DFT results

With r²SCAN+rVV10 with HSE06 band edges, we obtain for the SiO2(100) (I-42d)/orthorhombic InS(010) heterojunction a VBO (SiO2 − InS) of -3.35 eV and a CBO (SiO2 − InS) of 2.59 eV.
With r²SCAN+rVV10 with HSE06 band edges, we obtain for the rhombohedral Bi2GeTe4(0001)/cubic Si(110) heterojunction, fit 2 a VBO (Bi2GeTe4 − Si) of 0.432 eV and a CBO (Bi2GeTe4 − Si) of -0.340 eV.